First-principles data

wurtzite MgTe (P63mc), (10-10) surface, 7.9 Å film by SCAN -> E<sub>vac</sub> − E<sub>VBM</sub> 6.1 eV
MoRe<sub>3</sub>S<sub>4</sub>Te<sub>4</sub> (R3m), neutral antisite Mo on the Te sublattice (next to 3 Re), 48-site supercell by DFT (r2SCAN) -> mean radial shift ⟨Δr⟩ of the defect's first neighbours (negative if inward) 0.034 angstrom, maximum atomic displacement in the host lattice 0.098 angstrom
Sc<sub>2</sub>FeO<sub>3</sub>S (P-6m2), Se-for-S substitution, site fraction 1/4 by DFT (PBEsol) -> mean density of states in a window of roughly ±0.4 eV centred on E<sub>F</sub> 0.269 states/eV per atom, spin polarisation near the Fermi level -69.30 %, total magnetic moment per cell 15.15 μB, highest spin moment of any atom 3.447 μB
PdAs<sub>2</sub> (I4/mmm), neutral As self-interstitial, 27-site supercell by TPSS -> mean density of states in a window of roughly ±0.4 eV centred on E<sub>F</sub> 0.397 states/eV per atom
Ag<sub>2</sub>NiSn (P4/nmm) by DFT (PBEsol) -> lattice parameter a 4.194 angstrom, c lattice constant 7.330 angstrom, crystallographic density D<sub>x</sub> 10.13 g/cm^3, mean nearest-neighbour distance 2.691 angstrom, shortest interatomic distance 2.596 angstrom
LaGaO<sub>3</sub> (Imma), neutral antisite Ga on the La sublattice, 30-atom supercell, referenced to the pure elements by optB88-vdW (remark: doubtful: it includes the strain energy of another functional's geometry) -> formation energy 6.2 eV
hexagonal-diamond Ge (P63/mmc), neutral Cu interstitial, 48-atom cell, from the pure elements by PET-OMat-S (machine-learned potential) -> formation energy 1.5 eV
LaRu<sub>3</sub>Si<sub>2</sub> (P6/mmm), Ga-for-Si substitution, dopant: Ga, 8.33% by DFT (r2SCAN) -> mean density of states in a window of roughly ±0.4 eV centred on E<sub>F</sub> 0.717 states/eV per atom